{"formula": "Nb3Si2", "sg": "P4/mbm", "case": "(101) surface, 7.7 Å film", "xc": "HSE06", "calculated electronic band gap [eV]": 0.00}
{"formula": "ScAgGa", "sg": "P31m", "case": "Au substituting for Ag (next to 3 Ga and 6 Sc), 1 in 9", "xc": "r2SCAN+SOC", "mean density of states in a window of roughly ±0.4 eV centred on E_F [states/eV per atom]": 0.414}
{"formula": "IrSc6As2", "sg": "P-62m", "case": "(10-10) face, 12.6 Å slab", "xc": "r2SCAN", "workfunction [eV]": 3.08}
{"formula": "ZnSiO3", "sg": "R3m", "case": "(11-20) surface, 9.4 Å film", "xc": "r2SCAN", "mean nearest-neighbor separation [Å]": 1.742, "height difference between the highest and lowest nuclei in the film [Å]": 8.983, "shortest interatomic contact [Å]": 1.596}
{"formula": "Mg5In", "sg": "C2/m", "case": "Zn substituting for Mg (site 3 of 3), 1 in 45", "xc": "r2SCAN+D3(BJ)-ATM", "ΔE_sub [eV]": 0.13}
{"formula": "MoZrN", "sg": "P4/nmm", "case": "(100) face, 4.8 Å slab", "xc": "HSE06", "calculated electronic band gap [eV]": 0.00}
{"formula": "Co4Ni", "sg": "Immm", "xc": "HSE06", "remark": "doubtful: the cells may be in different spin or electronic states, so their differences needn't come from the stated change", "mean density of states in a window of roughly ±0.2 eV centred on E_F [states/eV per atom]": 0.330, "spin polarisation near the Fermi level [%]": -33.46, "maximum site-projected spin moment [μB]": 2.063}
{"formula": "Ag2Au7", "sg": "P-31m", "case": "(0001) face, 14.2 Å slab", "xc": "LDA", "mean density of states in a window of roughly ±0.2 eV centred on E_F [states/eV per atom]": 0.284}
{"formula": "WRh3", "sg": "Pmmn", "case": "(100) surface, 6.5 Å film", "xc": "HISS", "calculated electronic band gap [eV]": 0.00}
{"formula": "Ba2IrO4", "sg": "I4/mmm", "case": "Si substituting for O (next to 1 Ir), 1 in 20", "xc": "SevenNet-l3i5 (machine-learned potential)", "ΔE_sub [eV]": 6.54}
{"formula": "SrLa2InN", "sg": "P2/m", "case": "Al substituting for In, 1 in 6", "xc": "HSE06", "ΔE_sub [eV]": 0.77}
{"formula": "RbAlSbH", "sg": "R3m", "case": "(11-20) surface, 8.7 Å film", "xc": "HSE06", "height difference between the highest and lowest nuclei in the film [Å]": 7.178, "shortest interatomic contact [Å]": 1.642}
{"formula": "GaIr4Y2Ge3", "sg": "P-4m2", "case": "neutral Ga antisite on the Y site, 30-atom simulation cell, with respect to the elemental phases", "xc": "PBEsol", "formation enthalpy [eV]": 3.47}
{"formula": "Cu2LuSi2", "sg": "I4/mmm", "case": "(100) face, 7.7 Å slab", "xc": "r2SCAN-L", "workfunction [eV]": 4.26}
{"formula": "Al2Pd4TiHf", "sg": "P-6m2", "case": "(11-20) face, 10.6 Å slab", "xc": "PET-MAD-S 1.6 (machine-learned potential)", "surface formation energy [J/m^2]": 1.91}
{"formula": "SnCu5", "sg": "F-43m", "case": "Cd replacing Sn, 1 out of 4", "xc": "HISS", "mean density of states in a window of roughly ±0.4 eV centred on E_F [states/eV per atom]": 0.287}